Within r2SCAN on r2SCAN+rVV10 geometries, intact adsorbed NF3 on clean anatase TiO2(101) (adsorption density 0.86 nm⁻²) (remark: at best metastable, as a reacted form is lower) is found to have an adsorbate-induced VL shift vs. the surface before adsorption of -0.18 eV.

Within ωB97M-V/C-PCM//B3LYP-D4, the aqueous cleavage of the Sn-O bond of Sn(CH3)2(OH)-OSn(OH)2CH3 (a cluster model of a tin-oxo resist) by HF (3 further explicit waters, etchant at 1 mol/L, a path on which the metal first binds the new group) (remark: this method missed its lab check; includes the metal's uptake of water; the metal may hold too few waters; forms with a further bridge, which can be much lower, were left out) is found to have a Gibbs free energy of the reactant complex relative to the separated reactants at 25 °C of -24.0 kJ mol⁻¹, a free energy of activation from the separated reactants to the first transition state at 25 °C (Sn–F bond formation with 3 hydrogen transfers) of -6.3 kJ mol⁻¹, a Gibbs free energy of the first intermediate (bond intact, new non-water ligand on the metal) relative to the separated reactants at 25 °C of -46.1 kJ mol⁻¹, a relative Gibbs energy of TS2 (2 H transfers, 25 °C, separated reactants = 0) of -12.3 kJ mol⁻¹, a G_rel of intermediate 2 after coordination of a new non-water ligand to the metal and before bond cleavage (25 °C, reference: separated reactants) of -43.4 kJ mol⁻¹ and a relative Gibbs energy of the post-reaction complex (25 °C, separated reactants as zero) of -33.7 kJ mol⁻¹.

the gas-phase dissociative electron attachment e⁻ + ZrF4(OH2) → ZrF3(OH2) + F⁻ was studied in CCSD(T)//ωB97X-D3(BJ) (remark: not checked against measurements), where its reaction threshold energy from thermochemistry at 0 K equals 3.44 eV.

Within DFT (r2SCAN), an O atom (bonded to 4 In at 2.14 to 2.20 Å) in amorphous In2O3 (defect-free, melt-quenched sample 6) (remark: such values missed their lab check; a learned potential made the glass) is found to have an oxygen-17 quadrupolar coupling C_Q of 1.45 MHz and an asymmetry parameter η of the electric field gradient tensor of 0.46.

NH3 adsorbed on the Rh (100) facet was studied in r2SCAN+rVV10//rev-vdW-DF2 (remark: the same calculation in rev-vdW-DF2 missed its lab check), where its E_ads (negative if bound) equals -1.29 eV.

Ag on Ga's site in zinc-blende GaAs [F-43m] (charge -1, spin 1/2, about C1 symmetry, nucleus: As with 4 Ga at 2.45 to 2.47 Å, 3.95 Å from the atom with the most spin) was studied in hybrid DFT (HSE06) (remark: sensitive to the k-mesh; the isotropic part lacks core polarization; in a test radical the isotropic part was over 25% off the all-electron value), where its ⁷⁵As principal hyperfine coupling constant of smallest magnitude equals 5.09 MHz, its ⁷⁵As hyperfine principal component A2 (ordered by magnitude) equals 5.88 MHz and its ⁷⁵As A-tensor principal value A3 (ordered by increasing magnitude) equals 51.9 MHz.

Within DFT (r2SCAN), substitutional vanadium on the aluminum site in hexagonal Ti2AlC [#194] is found to have a q_Bader(V) of -0.33 e, a local magnetic moment on V of 2.37 μ_B, a relaxation volume ΔV_rel of -0.7 Å³, a shortest vanadium-titanium distance of 2.88 angstrom and a shortest vanadium-aluminum distance of 3.02 angstrom.

Within r2SCAN on HSE06 geometries, substitutional yttrium on the hafnium site next to substitutional lutetium on the hafnium site in monoclinic HfO2 [#14] (charge -1, spin 1/2, about C1 symmetry, nucleus: O with 2 Hf at 2.00 to 2.09 Å and 1 Lu at 2.16 Å, 2.78 Å from the atom with the most spin) (remark: this charge is never the stable one; in a test radical the isotropic part was over 25% off the all-electron value) is found to have an isotropic hyperfine parameter a for ¹⁷O of -11.1 MHz and a ¹⁷O anisotropic hfi parameter (A∥ − a)/2 of -8.90 MHz.